compound	symmetry	method	result	experimental value
cubic BaTiO$_{3}$	Pm$\bar{3}$m, no. 221	r²SCAN0	calculated min. direct gap 4.36 eV; mass per unit volume 6.21 g/cc; formation energy with respect to competing phases 9 meV per atom	band gap = 3.41 eV (thermal gap from high-temperature equilibrium conductivity (above 600 C), conductivity minimum vs PO2), density = 6 g/cm³ (cubic perovskite)
calcium-ferrite-type CaCo$_{2}$O$_{4}$	-	strained cells' stresses (r²SCAN)	longitudinal (P-wave) modulus fed into AMSET 391 GPa	-